Calculated properties

Compound  System  Functional  Remark  Result
InGaZnO₄ (amorphous, low density, 5.53 g/cm³)  In atom (bonded to 6 O; 2.62 Å from the defect) at interstitial H (charge +1; as a hydroxyl; nearest metals In at 2.6 Å, Ga at 2.6 Å, In at 3.0 Å, Ga at 3.0 Å and Zn at 3.5 Å)  LAK on r2SCAN geometries  such values missed their lab check, which had only other elements; a learned potential made the glass; includes a lasting rearrangement of the glass  ¹¹⁵In quadrupole coupling C_Q (eQV_zz/h) 186 MHz
OH-terminated amorphous SiO₂ (4.1 OH nm⁻²)  B atom (bonded to 3 O of the surface) of the adsorbed product of the step O-H* + (O)2BCl* → (O)3B* + HCl (earlier: BCl3 binds at O-H and loses Cl as HCl, then the grafted group loses Cl as HCl to another O-H), coverage 0.69 per nm²  r2SCAN ΔSCF on r2SCAN+rVV10 geometries  not checked against measurements; one small patch, and a learned potential made the glass; the surface is metastable, as it has a lower form; the product may have lower forms  B 1s BE shift from B with 3 bonded Cl neighbors in BCl₃ vapor -0.92 eV; initial-state component of the B 1s binding energy shift with respect to B coordinated by 3 Cl atoms in gaseous BCl₃ -1.14 eV; final-state term of ΔBE(B 1s) vs. gas-phase BCl₃ (reference B bonded to 3 Cl) 0.22 eV